DFT results

Within GGA-PBE, Pd substituting for Co in YCo2B2 (space group I4/mmm) (1 in 10) (remark: doubtful: it includes the strain energy of another functional's geometry) is found to have an energy of substitution of 0.78 eV.
Within GGA-PBE, the (010) surface of monoclinic ZrO2 (space group P21/c) (5.2 Å film) is found to have an ionisation energy of 3.87 eV.
Within GGA-PBEsol, a neutral S vacancy (next to 3 Al and 1 Fe) in HgFeAl4S8 (space group F-43m) (28-atom cell) is found to have an average outward breathing displacement of the defect's nearest neighbours of 0.340 Å and a max. displacement of host atoms of 0.554 Å.
Na2Mg2SbP (space group Cm) was studied in HSE03 (remark: doubtful: it includes the strain energy of another functional's geometry), where its enthalpy of mixing ΔH_mix from the P63mc end members NaMgP and NaMgSb equals 17.89 meV per atom.